Computed values

## strontium vanadium oxide (SrV3O7) in No. 59
r²SCAN+U results
elastic constant (C11): 184 GPa
elastic constant (C12): 35.8 GPa
elastic constant (C13): 23.2 GPa
elastic constant (C22): 221 GPa
elastic constant (C23): 41.2 GPa
elastic constant (C33): 35.9 GPa

## ScTi2Ru3 in P4/mmm
r²SCAN results
elastic constant (C11): 393 GPa
elastic constant (C12): 110 GPa
elastic constant (C13): 108 GPa
elastic constant (C33): 368 GPa
elastic constant (C44): 76.2 GPa
elastic constant (C66): 75.2 GPa

## AlC3NH8Cl2 in No. 2
r²SCAN+rVV10 results
elastic constant (C11): 18.9 GPa
elastic constant (C12): 6.9 GPa
elastic constant (C13): 6.4 GPa
elastic constant (C22): 22.4 GPa
elastic constant (C23): 6.2 GPa
elastic constant (C33): 21.2 GPa

## Sr3GeBr2 in No. 71
r²SCAN+rVV10 results
elastic constant (C44): 10.5 GPa
elastic constant (C55): 18.6 GPa
elastic constant (C66): 15.9 GPa

## intermetallic CaLa3Au2 in No. 26
r²SCAN results
elastic constant (C11): 63.8 GPa
elastic constant (C12): 36.7 GPa
elastic constant (C13): 31.7 GPa
elastic constant (C22): 72.0 GPa
elastic constant (C23): 37.5 GPa
elastic constant (C33): 49.3 GPa

## CaCu3Cr4O12 in Im-3
r²SCAN+U results
elastic constant (C11): 393 GPa
elastic constant (C12): 140 GPa
elastic constant (C44): 111 GPa

## K2TiSi3O9·H2O in No. 19
r²SCAN results
elastic constant (C11): 118 GPa
elastic constant (C12): 20.3 GPa
elastic constant (C13): 30.1 GPa
elastic constant (C22): 102 GPa
elastic constant (C23): 24.7 GPa
elastic constant (C33): 154 GPa

## hafnium zirconium manganese antimonide (Hf3Zr3MnSb2) in No. 189
r²SCAN results
elastic constant (C11): 209 GPa
elastic constant (C12): 88.7 GPa
elastic constant (C13): 78.7 GPa
elastic constant (C33): 143 GPa
elastic constant (C44): 85.5 GPa

## lanthanum iridium aluminum silicide (La3IrAl3Si2) in No. 189
r²SCAN results
elastic constant (C11): 111 GPa
elastic constant (C12): 56.8 GPa
elastic constant (C13): 63.0 GPa
elastic constant (C33): 179 GPa
elastic constant (C44): 80.0 GPa

## SrPd2AsP in I4mm
r²SCAN results
elastic constant (C11): 166 GPa
elastic constant (C12): 52.7 GPa
elastic constant (C13): 75.9 GPa
elastic constant (C33): 155 GPa
elastic constant (C44): 54.5 GPa
elastic constant (C66): 32.8 GPa

## ScRu4Ga3 in Pmmm
r²SCAN results
elastic constant (C11): 302 GPa
elastic constant (C12): 142 GPa
elastic constant (C13): 141 GPa
elastic constant (C22): 329 GPa
elastic constant (C23): 131 GPa
elastic constant (C33): 329 GPa

## C15H18N2 in No. 2
r²SCAN+rVV10 results
elastic constant (C11): 21.1 GPa
elastic constant (C12): 6.1 GPa
elastic constant (C13): 5.3 GPa
elastic constant (C22): 23.0 GPa
elastic constant (C23): 10.0 GPa
elastic constant (C33): 22.7 GPa

## yttrium chromium fluoride (YCrF6) in No. 225
r²SCAN+U results
elastic constant (C11): 253 GPa
elastic constant (C12): 17.4 GPa
elastic constant (C44): 16.0 GPa

## tungsten germanide (WGe2) in No. 62
r²SCAN results
elastic constant (C44): 130 GPa
elastic constant (C55): 136 GPa
elastic constant (C66): 144 GPa

## intermetallic Ba2PtAuAl4 in No. 38
r²SCAN results
elastic constant (C11): 104 GPa
elastic constant (C12): 43.0 GPa
elastic constant (C13): 34.4 GPa
elastic constant (C22): 138 GPa
elastic constant (C23): 29.3 GPa
elastic constant (C33): 80.3 GPa

## intermetallic CaSc2Au3 in No. 123
r²SCAN results
elastic constant (C11): 119 GPa
elastic constant (C12): 75.7 GPa
elastic constant (C13): 66.9 GPa
elastic constant (C33): 143 GPa
elastic constant (C44): 32.8 GPa
elastic constant (C66): 44.8 GPa

## potassium titanium oxide (K2Ti4O9) in No. 12
r²SCAN results
elastic constant (C11): 74.3 GPa
elastic constant (C12): 48.0 GPa
elastic constant (C13): 54.2 GPa
elastic constant (C22): 223 GPa
elastic constant (C23): 64.2 GPa
elastic constant (C33): 154 GPa

## La3SbN2 in No. 59
r²SCAN results
elastic constant (C11): 113 GPa
elastic constant (C12): 51.4 GPa
elastic constant (C13): 59.9 GPa
elastic constant (C22): 140 GPa
elastic constant (C23): 40.8 GPa
elastic constant (C33): 81.8 GPa

## rubidium gold selenide (RbAuSe2) in No. 127
r²SCAN+rVV10 results
elastic constant (C11): 34.8 GPa
elastic constant (C12): 16.5 GPa
elastic constant (C13): 15.9 GPa
elastic constant (C33): 99.3 GPa
elastic constant (C44): 13.0 GPa
elastic constant (C66): 10.1 GPa

## intermetallic MgHfZn6 in No. 38
r²SCAN results
elastic constant (C11): 188 GPa
elastic constant (C12): 67.3 GPa
elastic constant (C13): 44.6 GPa
elastic constant (C22): 141 GPa
elastic constant (C23): 63.2 GPa
elastic constant (C33): 159 GPa

## intermetallic LaNiZnAl in No. 160
r²SCAN results
elastic constant (C11): 140 GPa
elastic constant (C12): 51.4 GPa
elastic constant (C13): 57.3 GPa
elastic constant (C33): 89.7 GPa
elastic constant (C44): 18.8 GPa
elastic constant (C14): -5.3 GPa

## CaLa2AlN in P4/mmm
r²SCAN+rVV10 results
elastic constant (C11): 137 GPa
elastic constant (C12): 37.9 GPa
elastic constant (C13): 35.6 GPa
elastic constant (C33): 111 GPa
elastic constant (C44): 46.8 GPa
elastic constant (C66): 42.7 GPa

## BaCO3 in Pmmn
r²SCAN results
elastic constant (C44): 45.1 GPa
elastic constant (C55): 4.0 GPa
elastic constant (C66): 19.7 GPa

## K3Rh(C2O4)2Cl2·4H2O in C2/m
r²SCAN results
elastic constant (C46): 2.0 GPa